DFT results

r2SCAN gives Au5GeBi in P4/mmm a mean Bader basin volume V_Bader of Au of 20.7 Å3, a mean Bader basin volume V_Bader of Ge of 15.2 Å3 and a mean Bader basin volume V_Bader of Bi of 25.3 Å3.